Simulation summary

rev-vdW-DF2 predicts that the band of the rock of CH3 bonded to N (mixed with the antisymmetric N-C stretch of CH3 bonded to N; the 4th highest in wavenumber of 4 such; one mode per cell) at the reacting site before the step O-H* + O-SiMe2(NMe2)* → (O)2SiMe2* + HNMe2 (earlier: SiMe2(NMe2)2 binds at O-H and loses NMe2 as HNMe2) on SiO2 (amorphous, surface OH: 4.1 nm⁻²) (1.5 nm² supercell) (remark: such values missed their lab check in r2SCAN+rVV10; one small patch, and a learned potential made the glass) has a harmonic normal-mode frequency of 1037 1/cm.

r2SCAN+rVV10 predicts that the band of the symmetric Si-Cl stretch of Cl bonded to Si (mixed with the Ge-Si stretch of Si bonded to three Cl and Ge; skeletal bend at Si bonded to three Cl and Ge; one mode per cell) at the reacting site after the step SiCl2(g) + Cl* → SiCl3* (at a surface Ge atom next to Si) on Si(001)-2x1 with a chemisorbed Cl layer (2.4 nm² supercell) (remark: the product may have lower forms) has a harmonic normal-mode frequency of 509 1/cm.

HSE06 at r2SCAN's lattice predicts that the B-F pair (B_Si–F_C) in 4H-SiC (space group P63mc) (4H polytype, charge +2, Cs symmetry, local vibrational mode: the 2nd highest of 2, mostly of atoms other than the defect's B and F, in a phonon gap) (remark: its lab check passed, but had no case like this) has a mode frequency (harmonic) of 689 1/cm.

r²SCAN predicts that the C-Mg pair (C_Al–Mg_Al) in alpha-Al2O3 (space group R-3c) (charge 0, C1 symmetry, local vibrational mode: the 3rd highest of 3, mostly of atoms other than the defect's C) (remark: its lab check passed, but had no case like this) has a mode frequency (harmonic) of 1051 1/cm.

r2SCAN+rVV10 gives a loss peak (mostly the scissor of NH2 bonded to Si) in the infrared difference spectrum (after less before, reacting groups only, field normal to the surface, 20 cm-1 line width) of the step N-MoCl4* + NH3 → N-MoCl3(NH2)* + HCl (earlier: MoCl5 binds at N-H and loses Cl as HCl; one surface proton had also moved) on β-Si3N4(0001) with surface densities of 6.0 nm⁻² for NH2 and 6.0 nm⁻² for NH (1.5 nm² supercell) (remark: such values missed their lab check in r2SCAN+rVV10; the product may have lower forms) a harmonic normal-mode frequency of 1547 1/cm.

PBEsol at r2SCAN's lattice predicts that the vacancy-H pair (Vac_Hf–H_i) in ferroelectric orthorhombic HfO2 (charge -3, C1 symmetry, local vibrational mode: the 2nd highest of 2, a bend or wag of H across its bond to O) has a mode frequency (harmonic) of 824 1/cm.